Relaxed structures from a DFT study of N at the Σ9 (114)[1-10] symmetric tilt grain boundary in bcc W

They can include metastable forms and reference structures, such as a clean host or a free molecule. Learned potentials proposed many of the starting structures, and made any amorphous part.

A periodic cell (NW136), relaxed in r2SCAN with the first 16 atoms held:
137
Lattice="8.9633 0 0 0 9.507 0 0 0 26.0919" pbc="T T T"
W 3.361 2.418 0.053
W 7.843 2.418 0.053
W 1.12 7.172 0.053
W 5.602 7.172 0.053
W 1.12 4.507 0.353
W 5.602 4.507 0.353
W 3.361 9.26 0.353
W 7.843 9.26 0.353
W 1.12 1.887 1.449
W 5.602 1.887 1.449
W 3.361 6.64 1.449
W 7.843 6.64 1.449
W 1.12 1.801 24.786
W 5.602 1.801 24.786
W 3.361 6.554 24.786
W 7.843 6.554 24.786
W 3.359 4.038 2.115
W 7.84 4.038 2.115
W 1.12 8.791 2.114
W 5.599 8.791 2.115
W 3.359 1.342 2.856
W 7.839 1.339 2.855
W 1.117 6.094 2.859
W 5.599 6.095 2.858
W 1.117 3.473 3.598
W 5.598 3.473 3.599
W 3.358 8.226 3.599
W 7.839 8.225 3.596
W 1.116 0.808 4.359
W 5.599 0.808 4.36
W 3.356 5.563 4.36
W 7.838 5.561 4.361
W 3.356 2.931 5.086
W 7.837 2.931 5.083
W 1.115 7.68 5.088
W 5.598 7.684 5.085
W 3.358 0.288 5.832
W 7.839 0.289 5.832
W 1.114 5.04 5.84
W 5.594 5.045 5.834
W 1.116 2.399 6.578
W 5.596 2.402 6.584
W 3.353 7.151 6.588
W 7.836 7.155 6.581
W 3.35 4.511 7.331
W 7.836 4.503 7.333
W 1.115 9.251 7.326
W 5.595 9.259 7.334
W 3.362 1.867 8.063
W 7.83 1.867 8.057
W 1.115 6.62 8.083
W 5.589 6.631 8.062
W 1.117 3.973 8.812
W 5.585 4.005 8.799
W 3.356 8.742 8.809
W 7.836 8.747 8.807
W 1.114 1.298 9.524
W 7.824 6.109 9.542
W 5.608 1.329 9.57
W 3.342 6.076 9.588
W 3.358 3.459 10.321
W 7.825 3.471 10.33
W 5.599 8.213 10.347
W 1.113 8.21 10.35
W 3.403 0.731 11.01
W 7.834 0.747 11.028
W 5.587 5.525 11.005
W 1.049 5.44 11.074
W 1.232 2.671 11.712
W 5.571 2.936 11.718
W 3.354 7.663 11.73
W 7.832 7.666 11.738
N 8.768 4.084 12.079
W 3.411 2.337 13.115
W 7.865 2.413 13.065
W 1.127 7.119 13.099
W 5.599 7.095 13.109
W 5.66 0.267 13.405
W 3.379 5.012 13.433
W 1.122 0.266 13.507
W 7.827 5.104 13.601
W 1.163 2.892 14.53
W 5.631 2.903 14.493
W 3.368 7.649 14.498
W 7.847 7.68 14.515
W 3.383 0.738 15.186
W 7.853 0.759 15.152
W 1.139 5.513 15.193
W 5.585 5.51 15.208
W 3.377 3.434 15.925
W 7.859 3.447 15.916
W 1.132 8.199 15.923
W 5.61 8.196 15.923
W 1.131 1.309 16.665
W 5.619 1.308 16.661
W 3.366 6.061 16.672
W 7.849 6.068 16.684
W 1.131 3.961 17.433
W 5.611 3.958 17.429
W 3.371 8.715 17.427
W 7.852 8.717 17.431
W 7.853 1.834 18.149
W 3.373 1.834 18.153
W 1.129 6.59 18.157
W 5.607 6.59 18.159
W 3.368 4.47 18.906
W 7.85 4.473 18.902
W 1.128 9.226 18.901
W 5.61 9.225 18.901
W 1.126 2.356 19.657
W 5.61 2.356 19.657
W 3.367 7.111 19.658
W 7.849 7.114 19.66
W 3.367 0.244 20.402
W 7.848 0.246 20.403
W 1.126 4.999 20.402
W 5.608 4.998 20.403
W 3.366 2.873 21.136
W 7.848 2.873 21.136
W 1.125 7.628 21.137
W 5.607 7.628 21.137
W 1.125 0.749 21.874
W 5.606 0.75 21.873
W 3.366 5.503 21.875
W 7.847 5.503 21.875
W 1.124 3.409 22.642
W 5.605 3.409 22.643
W 3.365 8.163 22.643
W 7.846 8.163 22.643
W 3.363 1.272 23.403
W 7.845 1.272 23.403
W 1.122 6.025 23.404
W 5.604 6.026 23.402
W 3.363 3.979 24.076
W 7.845 3.979 24.075
W 1.123 8.733 24.076
W 5.604 8.733 24.076

A periodic cell (NW136), relaxed in r2SCAN with the first 16 atoms held:
137
Lattice="8.9633 0 0 0 9.507 0 0 0 26.0919" pbc="T T T"
W 3.361 2.418 0.053
W 7.843 2.418 0.053
W 1.12 7.172 0.053
W 5.602 7.172 0.053
W 1.12 4.507 0.353
W 5.602 4.507 0.353
W 3.361 9.26 0.353
W 7.843 9.26 0.353
W 1.12 1.887 1.449
W 5.602 1.887 1.449
W 3.361 6.64 1.449
W 7.843 6.64 1.449
W 1.12 1.801 24.786
W 5.602 1.801 24.786
W 3.361 6.554 24.786
W 7.843 6.554 24.786
W 3.362 4.045 2.113
W 7.843 4.044 2.115
W 1.122 8.797 2.115
W 5.602 8.796 2.114
W 7.843 1.35 2.858
W 3.362 1.352 2.86
W 1.12 6.105 2.862
W 5.603 6.105 2.862
W 1.121 3.484 3.599
W 5.603 3.485 3.599
W 3.363 8.239 3.598
W 7.845 8.238 3.601
W 1.122 0.825 4.361
W 5.605 0.825 4.362
W 3.363 5.579 4.36
W 7.845 5.578 4.36
W 3.364 2.95 5.087
W 7.846 2.95 5.088
W 1.121 7.704 5.088
W 5.606 7.703 5.088
W 3.365 0.31 5.834
W 7.846 0.314 5.834
W 1.123 5.066 5.839
W 5.606 5.066 5.839
W 1.123 2.423 6.586
W 5.608 2.425 6.587
W 3.365 7.179 6.585
W 7.846 7.184 6.586
W 3.364 4.534 7.327
W 7.847 4.54 7.335
W 1.123 9.289 7.337
W 5.608 9.289 7.34
W 3.367 1.904 8.068
W 7.85 1.903 8.073
W 1.125 6.659 8.073
W 5.603 6.659 8.072
W 1.126 4.024 8.807
W 5.605 4.024 8.811
W 3.367 8.781 8.805
W 7.849 8.782 8.814
W 1.128 1.363 9.575
W 5.613 1.366 9.576
W 3.361 6.123 9.564
W 7.843 6.132 9.569
W 3.372 3.497 10.326
W 7.853 3.49 10.326
W 1.127 8.264 10.341
W 5.604 8.261 10.343
W 3.38 0.774 10.998
W 7.844 0.819 11.047
W 1.137 5.551 11.014
W 5.574 5.558 11.006
W 1.169 2.929 11.701
W 5.619 2.955 11.739
W 3.363 7.709 11.729
W 7.845 7.758 11.747
W 7.822 5.133 12.633
W 3.401 2.321 13.078
W 7.869 2.413 13.134
W 1.136 7.096 13.108
W 5.592 7.087 13.114
W 1.103 0.219 13.413
W 5.668 0.247 13.379
W 3.373 4.977 13.367
N 8.715 4.091 14.145
W 1.235 2.719 14.522
W 5.575 2.876 14.506
W 3.356 7.61 14.492
W 7.837 7.58 14.513
W 7.85 0.69 15.148
W 1.052 5.418 15.146
W 3.392 0.687 15.178
W 5.589 5.471 15.204
W 3.369 3.395 15.926
W 7.832 3.429 15.901
W 1.117 8.137 15.915
W 5.607 8.148 15.914
W 3.351 6.014 16.645
W 1.119 1.244 16.674
W 5.614 1.265 16.657
W 7.821 6.045 16.716
W 1.122 3.915 17.423
W 5.592 3.932 17.436
W 3.36 8.675 17.417
W 7.838 8.68 17.426
W 1.12 6.55 18.148
W 3.363 1.795 18.154
W 7.838 1.796 18.156
W 5.59 6.56 18.167
W 3.353 4.442 18.9
W 7.839 4.432 18.9
W 1.12 9.188 18.903
W 5.597 9.194 18.899
W 1.117 2.326 19.654
W 5.598 2.329 19.653
W 3.356 7.081 19.651
W 7.839 7.085 19.661
W 3.359 0.219 20.398
W 7.842 0.218 20.399
W 1.117 4.971 20.398
W 5.597 4.974 20.404
W 3.358 2.851 21.134
W 7.841 2.851 21.138
W 1.119 7.603 21.133
W 5.599 7.608 21.137
W 1.119 0.73 21.873
W 5.601 0.731 21.872
W 3.358 5.485 21.872
W 7.841 5.484 21.872
W 1.119 3.394 22.639
W 5.6 3.395 22.64
W 3.36 8.148 22.639
W 7.842 8.149 22.643
W 3.36 1.26 23.403
W 7.841 1.26 23.401
W 1.119 6.013 23.404
W 5.601 6.014 23.405
W 3.361 3.973 24.073
W 7.842 3.973 24.073
W 1.12 8.727 24.075
W 5.601 8.727 24.075

A periodic cell (NW136), relaxed in r2SCAN with the first 16 atoms held:
137
Lattice="8.9633 0 0 0 9.507 0 0 0 26.0919" pbc="T T T"
W 3.361 2.418 0.053
W 7.843 2.418 0.053
W 1.12 7.172 0.053
W 5.602 7.172 0.053
W 1.12 4.507 0.353
W 5.602 4.507 0.353
W 3.361 9.26 0.353
W 7.843 9.26 0.353
W 1.12 1.887 1.449
W 5.602 1.887 1.449
W 3.361 6.64 1.449
W 7.843 6.64 1.449
W 1.12 1.801 24.786
W 5.602 1.801 24.786
W 3.361 6.554 24.786
W 7.843 6.554 24.786
W 3.361 4.041 2.115
W 7.843 4.041 2.116
W 1.12 8.794 2.117
W 5.602 8.793 2.118
W 3.361 1.347 2.862
W 7.842 1.347 2.864
W 1.12 6.1 2.86
W 5.601 6.1 2.86
W 1.12 3.478 3.603
W 5.601 3.478 3.603
W 3.361 8.232 3.603
W 7.842 8.232 3.603
W 1.119 0.817 4.363
W 5.602 0.817 4.363
W 3.361 5.571 4.365
W 7.842 5.57 4.364
W 3.361 2.94 5.09
W 7.842 2.939 5.091
W 1.12 7.694 5.092
W 5.602 7.694 5.092
W 3.361 0.299 5.841
W 7.842 0.301 5.842
W 1.12 5.055 5.84
W 5.602 5.054 5.84
W 1.121 2.412 6.594
W 5.601 2.412 6.595
W 3.361 7.165 6.59
W 7.842 7.167 6.593
W 3.36 4.524 7.342
W 7.842 4.521 7.34
W 1.121 9.276 7.338
W 5.6 9.276 7.338
W 3.36 1.889 8.078
W 7.842 1.889 8.078
W 1.118 6.644 8.075
W 5.603 6.644 8.075
W 1.119 4.007 8.814
W 5.602 4.007 8.814
W 3.361 8.754 8.817
W 7.842 8.766 8.819
W 1.125 1.347 9.587
W 5.595 1.347 9.588
W 3.36 6.092 9.581
W 7.842 6.096 9.575
W 3.36 3.49 10.346
W 7.842 3.478 10.348
W 1.117 8.23 10.333
W 5.601 8.23 10.334
W 3.359 0.787 10.999
W 7.842 0.772 11.021
W 1.117 5.521 11.013
W 5.604 5.521 11.012
W 1.119 2.95 11.74
W 5.603 2.951 11.739
W 7.841 7.691 11.73
W 3.359 7.689 11.753
N 3.363 0.133 13.126
W 3.362 2.338 13.111
W 7.843 2.308 13.115
W 1.079 7.036 13.095
W 5.64 7.035 13.095
W 1.177 0.175 13.268
W 5.548 0.172 13.263
W 3.359 5.034 13.397
W 7.842 4.988 13.351
W 1.115 2.882 14.501
W 5.609 2.882 14.501
W 3.361 7.641 14.476
W 7.842 7.646 14.494
W 7.843 0.729 15.193
W 3.362 0.757 15.245
W 1.12 5.476 15.182
W 5.602 5.475 15.183
W 3.362 3.429 15.909
W 7.843 3.42 15.914
W 1.121 8.182 15.9
W 5.602 8.182 15.901
W 3.362 6.043 16.646
W 7.844 6.043 16.65
W 1.124 1.289 16.658
W 5.6 1.289 16.658
W 1.12 3.946 17.421
W 5.603 3.946 17.421
W 3.361 8.691 17.42
W 7.843 8.701 17.415
W 1.119 6.576 18.145
W 5.604 6.576 18.145
W 3.362 1.825 18.158
W 7.843 1.823 18.153
W 3.361 4.46 18.896
W 7.842 4.459 18.897
W 1.121 9.21 18.895
W 5.602 9.21 18.895
W 1.12 2.346 19.648
W 5.602 2.345 19.648
W 3.361 7.096 19.649
W 7.842 7.098 19.644
W 3.361 0.233 20.397
W 7.843 0.234 20.397
W 1.12 4.988 20.394
W 5.602 4.988 20.394
W 3.361 2.866 21.134
W 7.843 2.866 21.133
W 1.12 7.618 21.132
W 5.602 7.618 21.131
W 1.121 0.742 21.87
W 5.602 0.742 21.87
W 3.362 5.497 21.869
W 7.843 5.496 21.87
W 1.121 3.404 22.638
W 5.602 3.404 22.637
W 3.361 8.156 22.637
W 7.843 8.157 22.637
W 3.36 1.266 23.402
W 7.842 1.268 23.399
W 1.121 6.021 23.399
W 5.602 6.021 23.399
W 3.362 3.978 24.076
W 7.843 3.977 24.074
W 1.121 8.729 24.072
W 5.603 8.729 24.072

A periodic cell (NW136), relaxed in r2SCAN with the first 16 atoms held:
137
Lattice="8.9633 0 0 0 9.507 0 0 0 26.0919" pbc="T T T"
W 3.361 2.418 0.053
W 7.843 2.418 0.053
W 1.12 7.172 0.053
W 5.602 7.172 0.053
W 1.12 4.507 0.353
W 5.602 4.507 0.353
W 3.361 9.26 0.353
W 7.843 9.26 0.353
W 1.12 1.887 1.449
W 5.602 1.887 1.449
W 3.361 6.64 1.449
W 7.843 6.64 1.449
W 1.12 1.801 24.786
W 5.602 1.801 24.786
W 3.361 6.554 24.786
W 7.843 6.554 24.786
W 3.36 4.039 2.116
W 7.842 4.039 2.116
W 1.12 8.793 2.116
W 5.602 8.794 2.115
W 3.359 1.345 2.861
W 7.843 1.345 2.861
W 1.119 6.096 2.857
W 5.601 6.098 2.858
W 1.12 3.475 3.603
W 5.601 3.475 3.6
W 3.361 8.229 3.6
W 7.842 8.23 3.601
W 1.12 0.813 4.362
W 5.601 0.814 4.362
W 3.361 5.566 4.361
W 7.843 5.567 4.361
W 3.36 2.935 5.088
W 7.843 2.935 5.089
W 1.12 7.69 5.089
W 5.601 7.69 5.088
W 3.36 0.296 5.841
W 7.843 0.296 5.84
W 1.12 5.049 5.835
W 5.602 5.049 5.836
W 1.12 2.406 6.593
W 5.602 2.407 6.589
W 3.361 7.161 6.587
W 7.843 7.161 6.587
W 3.36 4.514 7.335
W 7.844 4.515 7.335
W 1.12 9.272 7.336
W 5.602 9.268 7.334
W 3.361 1.88 8.077
W 7.842 1.88 8.077
W 1.121 6.635 8.068
W 5.602 6.636 8.067
W 1.12 3.996 8.813
W 5.602 4 8.808
W 3.361 8.755 8.812
W 7.843 8.755 8.812
W 1.12 1.337 9.595
W 5.601 1.342 9.57
W 3.365 6.09 9.568
W 7.838 6.09 9.568
W 3.359 3.476 10.34
W 7.845 3.476 10.339
W 1.121 8.201 10.31
W 5.601 8.235 10.336
W 3.362 0.768 11.03
W 7.841 0.767 11.03
W 1.12 5.526 11.004
W 5.602 5.513 10.999
W 5.603 2.934 11.727
W 3.365 7.669 11.72
W 7.839 7.67 11.72
W 1.12 2.964 11.761
W 1.122 0.261 12.834
W 3.393 2.355 13.09
W 7.813 2.353 13.09
W 1.121 7.077 13.087
W 5.603 7.075 13.073
W 5.601 0.246 13.4
W 3.347 4.993 13.423
W 7.857 4.991 13.42
W 1.121 2.821 14.515
W 5.603 2.871 14.498
W 3.382 7.599 14.469
W 7.824 7.598 14.469
N 1.12 0.642 14.863
W 3.321 0.708 15.152
W 7.884 0.705 15.153
W 1.121 5.464 15.156
W 5.603 5.479 15.176
W 3.366 3.417 15.92
W 7.841 3.417 15.92
W 1.122 8.205 15.855
W 5.603 8.178 15.895
W 5.603 1.275 16.633
W 3.359 6.047 16.647
W 7.848 6.046 16.647
W 1.122 1.345 16.823
W 5.603 3.949 17.415
W 1.121 3.962 17.423
W 3.363 8.7 17.416
W 7.842 8.7 17.416
W 1.121 6.581 18.141
W 5.603 6.578 18.14
W 3.375 1.824 18.157
W 7.831 1.824 18.157
W 3.363 4.465 18.899
W 7.841 4.465 18.899
W 1.12 9.201 18.907
W 5.602 9.212 18.89
W 3.362 7.101 19.646
W 7.842 7.101 19.646
W 5.602 2.348 19.651
W 1.121 2.36 19.682
W 3.364 0.235 20.402
W 7.84 0.235 20.402
W 1.121 4.994 20.398
W 5.602 4.993 20.396
W 3.364 2.869 21.135
W 7.841 2.869 21.134
W 1.121 7.617 21.137
W 5.602 7.619 21.129
W 1.121 0.743 21.874
W 5.602 0.745 21.871
W 3.362 5.498 21.871
W 7.843 5.498 21.871
W 1.12 3.409 22.649
W 5.602 3.406 22.639
W 3.362 8.157 22.639
W 7.842 8.157 22.639
W 3.362 1.269 23.402
W 7.842 1.269 23.402
W 1.12 6.023 23.4
W 5.602 6.022 23.401
W 3.363 3.978 24.077
W 7.842 3.978 24.076
W 1.121 8.73 24.073
W 5.603 8.73 24.071

A periodic cell (NW136), relaxed in r2SCAN with the first 16 atoms held:
137
Lattice="8.9633 0 0 0 9.507 0 0 0 26.0919" pbc="T T T"
W 3.361 2.418 0.053
W 7.843 2.418 0.053
W 1.12 7.172 0.053
W 5.602 7.172 0.053
W 1.12 4.507 0.353
W 5.602 4.507 0.353
W 3.361 9.26 0.353
W 7.843 9.26 0.353
W 1.12 1.887 1.449
W 5.602 1.887 1.449
W 3.361 6.64 1.449
W 7.843 6.64 1.449
W 1.12 1.801 24.786
W 5.602 1.801 24.786
W 3.361 6.554 24.786
W 7.843 6.554 24.786
W 3.361 4.041 2.117
W 7.841 4.042 2.117
W 1.12 8.795 2.116
W 5.601 8.796 2.117
W 3.36 1.35 2.863
W 7.842 1.35 2.864
W 1.12 6.102 2.859
W 5.601 6.103 2.86
W 1.12 3.484 3.595
W 5.601 3.482 3.601
W 3.361 8.234 3.602
W 7.841 8.235 3.601
W 1.12 0.821 4.361
W 5.601 0.822 4.364
W 3.361 5.575 4.364
W 7.842 5.575 4.364
W 3.362 2.946 5.091
W 7.841 2.945 5.091
W 1.12 7.696 5.088
W 5.601 7.698 5.095
W 3.364 0.306 5.84
W 7.839 0.306 5.841
W 1.12 5.064 5.837
W 5.602 5.062 5.839
W 1.12 2.431 6.563
W 5.602 2.419 6.59
W 3.361 7.173 6.595
W 7.842 7.174 6.594
W 3.363 4.531 7.339
W 7.841 4.531 7.338
W 1.12 9.274 7.329
W 5.601 9.281 7.345
W 3.375 1.895 8.08
W 7.828 1.895 8.079
W 1.121 6.656 8.084
W 5.602 6.652 8.081
W 1.121 4.025 8.813
W 5.602 4.019 8.817
W 3.361 8.768 8.825
W 7.841 8.768 8.825
W 1.12 1.41 9.43
W 5.601 1.344 9.609
W 3.359 6.106 9.582
W 7.844 6.107 9.581
W 3.366 3.489 10.343
W 7.839 3.489 10.342
W 1.119 8.247 10.387
W 5.601 8.249 10.354
W 1.12 5.513 11.034
W 5.603 5.527 11.012
W 3.324 0.753 11.072
W 7.879 0.752 11.07
N 1.12 0.699 11.383
W 1.12 2.892 11.74
W 5.603 2.95 11.735
W 3.386 7.645 11.755
W 7.817 7.646 11.756
W 3.405 2.354 13.132
W 7.803 2.354 13.131
W 1.121 7.063 13.106
W 5.602 7.059 13.112
W 5.602 0.225 13.267
W 1.123 0.243 13.401
W 3.347 4.993 13.427
W 7.858 4.992 13.424
W 1.122 2.88 14.494
W 5.604 2.88 14.508
W 3.362 7.625 14.502
W 7.843 7.624 14.502
W 3.363 0.717 15.172
W 7.842 0.717 15.172
W 1.121 5.467 15.187
W 5.603 5.467 15.191
W 3.36 3.408 15.926
W 7.847 3.408 15.927
W 1.121 8.152 15.927
W 5.603 8.17 15.908
W 1.122 1.269 16.655
W 5.603 1.274 16.657
W 3.364 6.03 16.662
W 7.843 6.03 16.661
W 1.121 3.928 17.422
W 5.603 3.931 17.424
W 3.362 8.687 17.422
W 7.843 8.687 17.422
W 3.362 1.808 18.148
W 7.843 1.808 18.148
W 1.121 6.562 18.15
W 5.603 6.564 18.15
W 3.361 4.448 18.901
W 7.844 4.448 18.901
W 1.12 9.201 18.895
W 5.602 9.2 18.895
W 1.12 2.334 19.649
W 5.602 2.335 19.649
W 3.36 7.09 19.65
W 7.842 7.089 19.65
W 3.361 0.226 20.397
W 7.843 0.226 20.398
W 1.121 4.979 20.398
W 5.602 4.979 20.397
W 3.362 2.857 21.133
W 7.843 2.858 21.133
W 1.12 7.61 21.133
W 5.602 7.611 21.132
W 1.121 0.736 21.87
W 5.602 0.736 21.87
W 3.362 5.489 21.872
W 7.843 5.489 21.872
W 1.121 3.398 22.637
W 5.602 3.398 22.638
W 3.361 8.151 22.637
W 7.843 8.152 22.637
W 3.36 1.262 23.402
W 7.842 1.263 23.402
W 1.12 6.017 23.401
W 5.602 6.017 23.401
W 3.362 3.975 24.073
W 7.843 3.975 24.073
W 1.12 8.728 24.072
W 5.602 8.728 24.073

A periodic cell (NW136), relaxed in r2SCAN with the first 16 atoms held:
137
Lattice="8.9633 0 0 0 9.507 0 0 0 26.0919" pbc="T T T"
W 3.361 2.418 0.053
W 7.843 2.418 0.053
W 1.12 7.172 0.053
W 5.602 7.172 0.053
W 1.12 4.507 0.353
W 5.602 4.507 0.353
W 3.361 9.26 0.353
W 7.843 9.26 0.353
W 1.12 1.887 1.449
W 5.602 1.887 1.449
W 3.361 6.64 1.449
W 7.843 6.64 1.449
W 1.12 1.801 24.786
W 5.602 1.801 24.786
W 3.361 6.554 24.786
W 7.843 6.554 24.786
W 3.355 4.042 2.116
W 7.837 4.041 2.116
W 1.114 8.797 2.115
W 5.596 8.796 2.113
W 3.352 1.349 2.861
W 7.835 1.349 2.861
W 1.113 6.101 2.861
W 5.595 6.101 2.86
W 1.109 3.48 3.605
W 5.59 3.48 3.599
W 3.35 8.235 3.599
W 7.833 8.236 3.599
W 1.107 0.822 4.366
W 5.589 0.821 4.362
W 3.348 5.573 4.363
W 7.831 5.572 4.361
W 3.346 2.945 5.092
W 7.829 2.942 5.093
W 1.105 7.698 5.087
W 5.586 7.696 5.084
W 3.339 0.31 5.838
W 7.824 0.307 5.839
W 1.106 5.059 5.842
W 5.587 5.057 5.835
W 1.097 2.418 6.603
W 5.585 2.42 6.583
W 3.341 7.175 6.587
W 7.825 7.169 6.58
W 3.34 4.529 7.337
W 7.83 4.522 7.337
W 1.096 9.29 7.34
W 5.573 9.277 7.325
W 3.326 1.904 8.071
W 7.813 1.892 8.095
W 5.578 6.643 8.062
W 1.103 6.66 8.069
W 1.104 4.021 8.84
W 5.588 4.022 8.81
W 7.809 8.749 8.788
W 3.323 8.781 8.812
W 5.54 1.357 9.543
W 1.066 1.375 9.62
W 3.35 6.119 9.572
W 7.813 6.099 9.563
W 3.373 3.509 10.335
W 7.831 3.523 10.345
W 1.087 8.228 10.339
W 5.544 8.213 10.331
W 7.62 0.656 10.98
W 3.377 0.799 11.011
W 5.586 5.527 11.024
W 1.124 5.593 11.005
W 5.633 2.942 11.736
W 7.801 7.628 11.733
W 3.342 7.715 11.739
N 0.404 1.209 11.8
W 1.248 3.076 11.814
W 7.953 2.284 13.064
W 3.439 2.354 13.119
W 1.113 7.105 13.11
W 5.588 7.086 13.106
W 5.656 0.249 13.407
W 1.177 0.268 13.45
W 3.373 5.02 13.421
W 7.881 4.969 13.399
W 1.19 2.912 14.547
W 5.663 2.87 14.487
W 3.371 7.64 14.501
W 7.856 7.628 14.495
W 3.4 0.727 15.183
W 7.88 0.727 15.182
W 1.145 5.484 15.178
W 5.631 5.473 15.168
W 3.407 3.421 15.929
W 7.88 3.414 15.901
W 1.141 8.165 15.933
W 5.628 8.171 15.915
W 1.153 1.281 16.669
W 5.634 1.283 16.661
W 3.39 6.037 16.66
W 7.865 6.036 16.658
W 1.147 3.942 17.431
W 5.633 3.939 17.417
W 3.385 8.693 17.424
W 7.863 8.692 17.426
W 7.867 1.816 18.148
W 5.625 6.568 18.147
W 3.388 1.816 18.153
W 1.141 6.568 18.151
W 3.383 4.455 18.9
W 7.864 4.453 18.895
W 1.14 9.208 18.901
W 5.621 9.207 18.898
W 1.139 2.342 19.653
W 5.621 2.342 19.651
W 3.378 7.095 19.651
W 7.859 7.094 19.652
W 3.376 0.231 20.399
W 7.857 0.231 20.399
W 1.137 4.985 20.401
W 5.618 4.985 20.397
W 3.376 2.862 21.134
W 7.857 2.863 21.133
W 1.133 7.614 21.134
W 5.614 7.615 21.133
W 1.132 0.739 21.873
W 5.614 0.74 21.871
W 3.373 5.493 21.871
W 7.854 5.493 21.871
W 1.129 3.401 22.639
W 5.611 3.402 22.639
W 3.37 8.154 22.639
W 7.851 8.154 22.639
W 3.367 1.266 23.402
W 7.848 1.265 23.402
W 1.125 6.019 23.402
W 5.608 6.019 23.401
W 3.367 3.976 24.073
W 7.849 3.976 24.073
W 1.125 8.73 24.074
W 5.607 8.729 24.073

A periodic cell (NW135), relaxed in r2SCAN with the first 16 atoms held:
136
Lattice="8.9633 0 0 0 9.507 0 0 0 26.0919" pbc="T T T"
W 3.361 2.418 0.053
W 7.843 2.418 0.053
W 1.12 7.172 0.053
W 5.602 7.172 0.053
W 1.12 4.507 0.353
W 5.602 4.507 0.353
W 3.361 9.26 0.353
W 7.843 9.26 0.353
W 1.12 1.887 1.449
W 5.602 1.887 1.449
W 3.361 6.64 1.449
W 7.843 6.64 1.449
W 1.12 1.801 24.786
W 5.602 1.801 24.786
W 3.361 6.554 24.786
W 7.843 6.554 24.786
W 3.36 4.038 2.132
W 7.842 4.039 2.13
W 1.121 8.793 2.131
W 5.602 8.793 2.132
W 3.361 1.348 2.878
W 7.843 1.348 2.877
W 1.121 6.102 2.875
W 5.599 6.101 2.875
W 1.12 3.477 3.621
W 5.602 3.476 3.621
W 3.361 8.233 3.623
W 7.842 8.232 3.619
W 1.121 0.818 4.386
W 5.601 0.817 4.388
W 3.361 5.572 4.384
W 7.844 5.571 4.383
W 3.362 2.937 5.127
W 7.842 2.937 5.117
W 1.123 7.696 5.118
W 5.601 7.696 5.118
W 3.364 0.303 5.878
W 7.844 0.302 5.871
W 1.121 5.053 5.868
W 5.603 5.056 5.867
W 1.125 2.41 6.628
W 5.602 2.412 6.628
W 3.363 7.172 6.624
W 7.843 7.169 6.619
W 3.365 4.524 7.373
W 7.845 4.518 7.366
W 1.124 9.279 7.38
W 5.598 9.284 7.391
W 7.841 1.888 8.119
W 1.123 6.644 8.106
W 5.603 6.648 8.107
W 3.363 1.883 8.154
W 5.601 4.003 8.848
W 7.846 8.761 8.845
W 1.126 3.998 8.857
W 3.359 8.782 8.884
W 1.141 1.346 9.644
W 3.364 6.107 9.608
W 7.843 6.097 9.596
W 5.582 1.349 9.658
W 3.388 3.492 10.396
W 7.852 3.478 10.379
W 1.134 8.24 10.377
W 5.586 8.254 10.391
W 1.131 5.498 11.037
W 5.602 5.519 11.044
W 7.839 0.766 11.059
W 3.325 0.879 11.401
W 7.844 7.655 11.74
W 1.219 2.919 11.79
W 5.58 2.962 11.785
W 3.36 7.703 11.767
W 0.785 0.142 13.121
N 2.269 1.536 13.118
W 7.857 2.367 13.102
W 1.154 7.002 13.105
W 5.585 7.056 13.103
W 3.417 4.949 13.163
W 5.6 0.311 13.326
W 7.851 5.041 13.458
W 5.554 2.851 14.429
W 1.217 2.858 14.451
W 3.354 7.641 14.479
W 7.849 7.626 14.477
W 3.333 0.81 14.825
W 7.833 0.741 15.149
W 5.593 5.466 15.144
W 1.131 5.457 15.169
W 3.38 3.434 15.847
W 7.845 3.418 15.87
W 1.131 8.197 15.867
W 5.581 8.194 15.854
W 1.13 1.291 16.605
W 5.58 1.289 16.591
W 3.362 6.048 16.63
W 7.838 6.041 16.625
W 1.122 3.941 17.376
W 5.597 3.939 17.376
W 3.354 8.719 17.36
W 7.841 8.697 17.389
W 3.357 1.815 18.077
W 7.839 1.824 18.108
W 1.122 6.577 18.116
W 5.599 6.578 18.113
W 5.595 9.22 18.845
W 3.361 4.459 18.86
W 7.842 4.458 18.863
W 1.119 9.216 18.855
W 1.119 2.344 19.614
W 5.6 2.346 19.614
W 3.359 7.102 19.615
W 7.839 7.101 19.618
W 3.36 0.234 20.361
W 7.84 0.235 20.367
W 1.117 4.987 20.365
W 5.6 4.989 20.365
W 3.359 2.862 21.095
W 7.839 2.863 21.104
W 1.118 7.619 21.104
W 5.6 7.62 21.104
W 1.119 0.743 21.847
W 5.6 0.742 21.845
W 3.36 5.497 21.848
W 7.841 5.495 21.848
W 1.118 3.402 22.619
W 5.601 3.401 22.618
W 3.359 8.157 22.616
W 7.841 8.155 22.617
W 3.36 1.268 23.383
W 7.841 1.267 23.387
W 1.12 6.022 23.385
W 5.599 6.022 23.384
W 3.361 3.973 24.056
W 7.842 3.974 24.058
W 1.121 8.727 24.058
W 5.601 8.727 24.057
